DFT results

LAK + Landauer transport run on Σ61 (11 1 0)[001] symmetric tilt grain boundary in bcc W (remark: the same calculation in r2SCAN missed its lab check) finished: area-normalized resistance = 0.530 fΩ m², 1 − T̄ (T̄ = mean electron transmission probability) = 29.3 %, area-normalized Landauer conductance = 0.5523 ×10¹⁵ S/m²
PBEsol + Landauer transport run on (11-28)[1-100] symmetric tilt GB in hcp Ru (remark: the same calculation in r2SCAN missed its lab check) finished: area-normalized resistance = 0.735 fΩ m², 1 − T̄ (T̄ = mean electron transmission probability) = 56.1 %, area-normalized Landauer conductance = 0.7634 ×10¹⁵ S/m²
r²SCAN + Landauer transport run on Ru/Mo interface with (0001)_hcp ∥ (110)_bcc, listed from the bottom up, matched at 12:11 surface cells, strained by up to 2%, each crystal's close-packed rows turned from the last one's by 14° (remark: this method missed its lab check; an idealized interface) finished: area-normalized resistance = 0.876 fΩ m², average probability that an electron coming from the lower Ru is reflected = 62.7 %, mean electron reflectivity seen from the upper Mo = 46.9 %, area-normalized Landauer conductance = 0.6250 ×10¹⁵ S/m²
LAK + Landauer transport run on CsCl-type NiAl(110) / 4 atomic planes of Mo2N (fcc metal with ordered N in half of its octahedral holes)(001) / CsCl-type NiAl(110) junction, listed from the bottom up, matched at 3:2:3 surface cells, strained by up to 3.2%, each crystal's close-packed rows turned from the last one's by 11° then 11° (remark: the same calculation in r2SCAN missed its lab check on sharp joins of pure metals; an idealized interface) finished: area-normalized resistance = 3.49 fΩ m², 1 − T̄ (T̄ = mean electron transmission probability) = 78.1 %, area-normalized Landauer conductance = 0.2239 ×10¹⁵ S/m²